DFT results

| crystal | case | theory | remark | result |
|---|---|---|---|---|
| amorphous In-Zn oxide (In:Zn = 1:3) | O atom (bonded to 1 In and 3 Zn at 1.96 to 2.13 Å) (the lower in coupling of 2 such), defect-free, quenched sample 4 | DFT-r2SCAN | such values missed their lab check; a learned potential made the glass | quadrupole coupling C_Q of ¹⁷O -3.65 MHz; field-gradient asymmetry η 0.52 |
| amorphous indium zinc oxide with an atomic In:Zn ratio of 2:1 | O atom (bonded to 3 In; 3.34 Å from the defect) at interstitial H (charge -1; as a hydroxyl; nearest metals In at 2.6 Å, Zn at 2.7 Å, In at 2.7 Å, In at 2.7 Å and Zn at 2.8 Å) | LAK on r2SCAN geometries | such values missed their lab check; a learned potential made the glass; it may ionize in a larger cell; metals trap two of the electrons, and in HSE06 such forms are almost never as stable as charge +1 | quadrupole coupling C_Q of ¹⁷O 4.67 MHz |
| amorphous In-Ga-Zn-O (In:Ga:Zn = 1:1:4) | O atom (bonded to 3 In and 1 Zn; 3.19 Å from the defect) at an O vacancy holding one H (charge +1; as H on metal; the missing O was bonded to 1 In and 2 Zn; nearest metals Zn at 1.8 Å, In at 2.0 Å, Zn at 3.0 Å, Zn at 3.1 Å and Ga at 3.1 Å) | LAK on r2SCAN geometries | such values missed their lab check; a learned potential made the glass | quadrupole coupling C_Q of ¹⁷O 1.40 MHz |
| amorphous In-Ga-Zn-O (In:Ga:Zn = 1:2:1) | O atom (bonded to 1 In, 1 Ga and 1 Zn; 3.89 Å from the defect) at an O vacancy holding one H (charge +1; as H on metal; the missing O was bonded to 1 In and 2 Ga; nearest metals Ga at 1.8 Å, In at 1.9 Å, Ga at 2.2 Å, Ga at 3.6 Å and Ga at 3.7 Å) | LAK on r2SCAN geometries | such values missed their lab check; a learned potential made the glass; includes a lasting rearrangement of the glass | quadrupole coupling C_Q of ¹⁷O 3.92 MHz |
| a-InGaZnO4 model prepared by cooling at 3 K/ps | O atom (bonded to 2 In and 1 Zn; 3.70 Å from the defect) at an O vacancy (charge 0; the missing O was bonded to 2 In and 1 Ga; nearest metals Ga at 1.6 Å, In at 1.8 Å, In at 2.4 Å, Ga at 3.3 Å and Zn at 3.4 Å) | DFT-r2SCAN | such values missed their lab check; a learned potential made the glass | quadrupole coupling C_Q of ¹⁷O 4.69 MHz; field-gradient asymmetry η 0.70 |
| amorphous In-Ga-Zn-O (In:Ga:Zn = 2:1:1) | O atom (bonded to 2 Ga and 2 Zn; 3.06 Å from the defect) at interstitial H (charge -1; as a hydroxyl; nearest metals Ga at 2.3 Å, Ga at 2.4 Å, Zn at 2.6 Å, Zn at 2.6 Å and Zn at 2.6 Å) | LAK on r2SCAN geometries | such values missed their lab check; a learned potential made the glass; it may ionize in a larger cell; metals trap two of the electrons, and in HSE06 such forms are almost never as stable as charge +1 | quadrupole coupling C_Q of ¹⁷O 2.05 MHz |
| Ga2O3 with an amorphous structure | O atom (bonded to 3 Ga; 2.75 Å from the defect) at an O vacancy holding one H (charge -1; as H on metal; the missing O was bonded to 3 Ga; nearest metals Ga at 1.6 Å, Ga at 1.9 Å, Ga at 2.4 Å, Ga at 3.2 Å and Ga at 3.5 Å) | LAK on r2SCAN geometries | such values missed their lab check; a learned potential made the glass; metals trap two of the electrons, and in HSE06 such forms are almost never as stable as charge +1; the sign means little, as η is near 1 | quadrupole coupling C_Q of ¹⁷O -3.06 MHz |
| amorphous In-Ga-Zn-O (In:Ga:Zn = 3:1:2) | O atom (bonded to 3 In; 3.12 Å from the defect) at an O vacancy holding one H (charge +1; as H on metal; the missing O was bonded to 3 In and 1 Zn; nearest metals Zn at 2.0 Å, In at 2.2 Å, In at 2.5 Å, In at 2.5 Å and In at 3.6 Å) | HSE06 on r2SCAN geometries | such values missed their lab check; a learned potential made the glass | quadrupole coupling C_Q of ¹⁷O 5.80 MHz |
| amorphous In-Ga-Zn-O (In:Ga:Zn = 4:1:1) | O atom (bonded to 3 In and 1 Ga at 1.93 to 2.61 Å), pristine, quenched model 3 | r2SCAN with semicore states | such values missed their lab check; a learned potential made the glass | quadrupole coupling C_Q of ¹⁷O 4.79 MHz |
| amorphous indium zinc oxide with an atomic In:Zn ratio of 1:1 | O atom (bonded to 4 In at 2.08 to 2.28 Å), pristine, quenched model 3 | DFT-r2SCAN | such values missed their lab check; a learned potential made the glass | quadrupole coupling C_Q of ¹⁷O 2.34 MHz; field-gradient asymmetry η 0.62 |
| amorphous In-Ga-Zn oxide (In:Ga:Zn = 1:3:2) | O atom (bonded to 1 Ga and 3 Zn at 1.87 to 2.15 Å), defect-free, quenched sample 1 | HSE06 on r2SCAN geometries | such values missed their lab check; a learned potential made the glass | quadrupole coupling C_Q of ¹⁷O -3.11 MHz |
| amorphous In-Ga-Zn-O (In:Ga:Zn = 1:3:6) | O atom (bonded to 1 In and 3 Zn; 3.16 Å from the defect) at an O vacancy (charge +2; the missing O was bonded to 1 In, 1 Ga and 1 Zn; nearest metals Ga at 2.3 Å, Zn at 2.4 Å, In at 2.5 Å, Ga at 2.7 Å and Zn at 3.2 Å) | DFT-r2SCAN | such values missed their lab check; a learned potential made the glass | quadrupole coupling C_Q of ¹⁷O -2.61 MHz; field-gradient asymmetry η 0.59 |
| amorphous indium gallium oxide with an atomic In:Ga ratio of 1:1 | O atom (bonded to 1 In and 2 Ga; 3.72 Å from the defect) at an O vacancy holding two H (charge 0; as two H on metals; the missing O was bonded to 2 In and 1 Ga; nearest metals Ga at 1.9 Å, In at 2.1 Å, In at 2.2 Å, Ga at 3.6 Å and In at 3.7 Å) | DFT-r2SCAN | such values missed their lab check; a learned potential made the glass | quadrupole coupling C_Q of ¹⁷O 7.04 MHz; field-gradient asymmetry η 0.38 |
| amorphous indium gallium oxide with an atomic In:Ga ratio of 1:2 | O atom (bonded to 1 In and 2 Ga; 2.93 Å from the defect) at interstitial H (charge -1; as H on metal; nearest metals In at 1.8 Å, Ga at 1.9 Å, Ga at 3.2 Å, In at 3.3 Å and Ga at 3.7 Å) | DFT-r2SCAN | such values missed their lab check; a learned potential made the glass; usually not the lowest form at this charge | quadrupole coupling C_Q of ¹⁷O 4.51 MHz; field-gradient asymmetry η 0.59 |
| amorphous In-Ga-Zn-O (In:Ga:Zn = 4:2:3) | O atom (bonded to 1 In and 2 Ga; 2.03 Å from the defect) at interstitial H (charge -1; as a hydroxyl; nearest metals Zn at 2.6 Å, In at 2.6 Å, In at 2.7 Å, Ga at 2.8 Å and Ga at 3.1 Å) | HSE06 on r2SCAN geometries | such values missed their lab check; a learned potential made the glass; it may ionize in a larger cell; metals trap two of the electrons, and in HSE06 such forms are almost never as stable as charge +1 | quadrupole coupling C_Q of ¹⁷O -4.57 MHz |
| amorphous gallium zinc oxide with an atomic Ga:Zn ratio of 1:2 | O atom (bonded to 2 Ga and 1 Zn at 1.87 to 2.03 Å), pristine, quenched model 1 | DFT-r2SCAN | such values missed their lab check; a learned potential made the glass | quadrupole coupling C_Q of ¹⁷O -4.16 MHz; field-gradient asymmetry η 0.85 |
| amorphous In-Ga-Zn-O (In:Ga:Zn = 1:1:2) | O atom (bonded to 2 In and 2 Zn; to 1 In and 2 Zn without the defect; 3.06 Å from the defect) at an O vacancy holding one H (charge +1; as H on metal; the missing O was bonded to 2 In and 2 Zn; nearest metals In at 1.9 Å, Zn at 2.5 Å, In at 2.6 Å, Zn at 3.0 Å and Zn at 3.4 Å) | HSE06 on r2SCAN geometries | such values missed their lab check; a learned potential made the glass | quadrupole coupling C_Q of ¹⁷O 5.09 MHz |
| amorphous In-Ga-Zn-O (In:Ga:Zn = 2:2:1) | O atom (bonded to 2 In and 1 Ga; 3.63 Å from the defect) at interstitial H (charge -1; as a hydroxyl; nearest metals In at 2.6 Å, Ga at 2.7 Å, In at 2.8 Å, In at 2.9 Å and In at 2.9 Å) | HSE06 on r2SCAN geometries | such values missed their lab check; a learned potential made the glass; the structure isn't a minimum in HSE06; metals trap two of the electrons, and in HSE06 such forms are almost never as stable as charge +1; includes a lasting rearrangement of the glass | quadrupole coupling C_Q of ¹⁷O 5.70 MHz |
| amorphous indium gallium oxide with an atomic In:Ga ratio of 1:5 | O atom (bonded to 4 Ga; to 3 Ga without the defect; 4.00 Å from the defect) at an O vacancy holding one H (charge -1; as H on metal; the missing O was bonded to 3 Ga; nearest metals Ga at 1.6 Å, In at 1.8 Å, Ga at 2.1 Å, Ga at 3.1 Å and Ga at 3.4 Å) | DFT-r2SCAN | such values missed their lab check; a learned potential made the glass; metals trap two of the electrons, and in HSE06 such forms are almost never as stable as charge +1; the sign means little, as η is near 1 | quadrupole coupling C_Q of ¹⁷O 1.50 MHz; field-gradient asymmetry η 0.94 |
| amorphous indium zinc oxide with an atomic In:Zn ratio of 1:5 | O atom (bonded to 1 In and 3 Zn at 1.99 to 2.09 Å), pristine, quenched model 2 | LAK on r2SCAN geometries | such values missed their lab check; a learned potential made the glass | quadrupole coupling C_Q of ¹⁷O -2.76 MHz |
| In2O3 with an amorphous structure | O atom (bonded to 4 In; 3.65 Å from the defect) at an O vacancy (charge +2; the missing O was bonded to 3 In; nearest metals In at 2.1 Å, In at 2.1 Å, In at 2.3 Å, In at 3.5 Å and In at 3.6 Å) | HSE06 on r2SCAN geometries | such values missed their lab check; a learned potential made the glass; includes a lasting rearrangement of the glass | quadrupole coupling C_Q of ¹⁷O -2.15 MHz |
| amorphous In-Ga-Zn-O (In:Ga:Zn = 5:1:6) | O atom (bonded to 1 In and 3 Zn at 1.92 to 2.18 Å), pristine, quenched model 2 | DFT-r2SCAN | such values missed their lab check; a learned potential made the glass | quadrupole coupling C_Q of ¹⁷O -2.28 MHz; field-gradient asymmetry η 0.52 |
| amorphous In-Ga-Zn-O (In:Ga:Zn = 3:1:1) | O atom (bonded to 1 In, 1 Ga and 1 Zn; 3.15 Å from the defect) at an O vacancy holding two H (charge +2; as one H on metal and a hydroxyl; the missing O was bonded to 2 In and 2 Zn; nearest metals In at 2.0 Å, Zn at 2.2 Å, In at 2.4 Å, Zn at 2.7 Å and Zn at 3.1 Å) | HSE06 on r2SCAN geometries | such values missed their lab check; a learned potential made the glass | quadrupole coupling C_Q of ¹⁷O 4.23 MHz |